Calculated properties

Mg2AuGa3 [Pmm2] / HSE06 / average volume per atom 18.6 Å³ per atom
Ta3TiN2 [P3m1, No. 156] / GGA-PBEsol / in-plane ρ0 × λ (⊥ c) 11.99 10⁻¹⁶ Ω m² / ρλ figure of merit for c-axis transport 9.046 10⁻¹⁶ Ω m² / Poisson's ratio (Voigt–Reuss–Hill average) 0.296 / speed of sound (longitudinal, polycrystalline) 5.696 km/s / polycrystalline transverse sound velocity 3.066 km/s / θD^el 434.5 K
tungsten oxytribromide (WOBr3) [C2/m, No. 12], -2% uniaxial strain along [100] / r2SCAN+rVV10 (remark: without LO-TO splitting) / highest-frequency Γ mode without LO–TO splitting 522 1/cm
MgTiRhIn [F-43m] / r²SCAN / bulk modulus 130 GPa
Ni6Ge2Si [P-62m, No. 189] / PET-OMat-S (machine-learned potential) / average volume per atom 11.7 Å³ per atom
Mg2MnHgTe4 [P3m1, No. 156], on the lattice of Mg2CdHgTe4 / GGA-PBEsol / magnetic moment per atom 0.62 μB/atom
Ba2PtAgN [P4/mmm, No. 123] / GGA-PBEsol / D(E) averaged from about 0.2 eV below to about 0.2 eV above EF 0.395 states/eV per atom / shear modulus (VRH average) 30.40 GPa / Young's modulus (Voigt–Reuss–Hill average) 78.60 GPa / single-crystal elastic constant C11 94.99 GPa / single-crystal elastic constant C12 23.17 GPa / single-crystal elastic constant C13 32.94 GPa
Fr2AgAu5S4 [P-1, No. 2] / PET-MAD-S 1.6 (machine-learned potential) (remark: doubtful: it relaxed to a cell whose proportions differ from the given one's by over 8%) / shear modulus (VRH average) 6.18 GPa / Young's modulus (Voigt–Reuss–Hill average) 15.63 GPa / highest Gamma-point phonon wavenumber of the calculated cell 332.7 1/cm / ΔE_mix vs. P-3m1 FrAg3S2 and P-3m1 FrAu3S2 -5.941 meV atom⁻¹ / Poisson's ratio (Voigt–Reuss–Hill average) 0.265 / speed of sound (longitudinal, polycrystalline) 1.611 km/s